Simulation summary

compound; space group; theory; result
high cristobalite (SiO₂); -; r2SCAN meta-GGA; "conduction-band density-of-states effective mass 0.61 m_0; effective DOS N_c (T = 300 K) 1.2e+19 cm^-3; energy separation to the next conduction band 3.54 eV; hole effective mass m_p* 1.8 m_0; hole density-of-states effective mass 11 m_0; hole effective density of states (Nv) at 300 K 9.2e+20 cm^-3"
TlCeVCl₆; P3̄1c, No. 163; r2SCAN+U+rVV10; "conduction-band density-of-states effective mass 36 m_0; effective DOS N_c (T = 300 K) 5.5e+21 cm^-3; energy separation to the next conduction band of the same spin 0.00 eV; hole density-of-states effective mass 26 m_0; hole effective density of states (Nv) at 300 K 3.4e+21 cm^-3; energy separation to the next valence band of the same spin 0.00 eV"
CsAgInF₆; Imma, No. 74; r2SCAN meta-GGA; "conduction-band density-of-states effective mass 7.1 m_0; effective DOS N_c (T = 300 K) 4.7e+20 cm^-3; energy separation to the next conduction band of the same spin 3.53 eV; hole effective mass m_p* 7.0 m_0; hole density-of-states effective mass 6.0 m_0; hole effective density of states (Nv) at 300 K 3.7e+20 cm^-3"
double perovskite Cs₂NaTbCl₆; -; r2SCAN+rVV10; "conduction-band density-of-states effective mass 3.6 m_0; effective DOS N_c (T = 300 K) 1.7e+20 cm^-3; energy separation to the next conduction band 0.00 eV; hole effective mass m_p* 2.4 m_0; hole density-of-states effective mass 8.9 m_0; hole effective density of states (Nv) at 300 K 6.7e+20 cm^-3"
Ac6TeO12; R-3; r2SCAN meta-GGA; "conduction-band density-of-states effective mass 0.57 m_0; effective DOS N_c (T = 300 K) 1.1e+19 cm^-3; energy separation to the next conduction band 1.38 eV; hole effective mass m_p* 6.2 m_0; hole density-of-states effective mass 16 m_0; hole effective density of states (Nv) at 300 K 1.6e+21 cm^-3"
CaMn₂O₄; P1̄, No. 2; r2SCAN+U; "conduction-band density-of-states effective mass 2.5 m_0; effective DOS N_c (T = 300 K) 9.9e+19 cm^-3; energy separation to the next conduction band of the same spin 1.59 eV; hole effective mass m_p* 3.3 m_0; hole density-of-states effective mass 7.3 m_0; hole effective density of states (Nv) at 300 K 4.9e+20 cm^-3"
TaNbRu₂Sb₂; Pm, No. 6; r2SCAN meta-GGA; "conduction-band density-of-states effective mass 0.40 m_0; effective DOS N_c (T = 300 K) 6.5e+18 cm^-3; energy separation to the next conduction band 0.06 eV; hole effective mass m_p* 0.72 m_0; hole density-of-states effective mass 1.9 m_0; hole effective density of states (Nv) at 300 K 6.8e+19 cm^-3"
BaSn₃S₄; Pm, No. 6; r2SCAN+rVV10; "conduction-band density-of-states effective mass 0.76 m_0; effective DOS N_c (T = 300 K) 1.7e+19 cm^-3; energy separation to the next conduction band 0.25 eV; hole effective mass m_p* 0.44 m_0; hole density-of-states effective mass 0.71 m_0; hole effective density of states (Nv) at 300 K 1.5e+19 cm^-3"
Cs2NbF7; C2/c; r2SCAN meta-GGA; "conduction-band density-of-states effective mass 19 m_0; effective DOS N_c (T = 300 K) 2e+21 cm^-3; energy separation to the next conduction band 0.00 eV; hole effective mass m_p* 28 m_0; hole density-of-states effective mass 18 m_0; hole effective density of states (Nv) at 300 K 1.9e+21 cm^-3"
Li₃Co₉O₁₆; P1, No. 1; r2SCAN+U; "conduction-band density-of-states effective mass 17 m_0; effective DOS N_c (T = 300 K) 1.7e+21 cm^-3; energy separation to the next conduction band of the same spin 0.00 eV; energy separation to the opposite-spin conduction band minimum 0.01 eV; hole effective mass m_p* 5.0 m_0; hole density-of-states effective mass 5.3 m_0"
Rb₂NaVS₄; Fddd, No. 70; r2SCAN+rVV10; "conduction-band density-of-states effective mass 2.7 m_0; effective DOS N_c (T = 300 K) 1.1e+20 cm^-3; energy separation to the next conduction band 0.03 eV; hole effective mass m_p* 3.5 m_0; hole density-of-states effective mass 4.2 m_0; hole effective density of states (Nv) at 300 K 2.1e+20 cm^-3"
CsRbSeS; P3m1, No. 156; r2SCAN+rVV10; "conduction-band density-of-states effective mass 0.62 m_0; effective DOS N_c (T = 300 K) 1.2e+19 cm^-3; energy separation to the next conduction band 2.20 eV; hole effective mass m_p* 2.4 m_0; hole density-of-states effective mass 6.2 m_0; hole effective density of states (Nv) at 300 K 3.9e+20 cm^-3"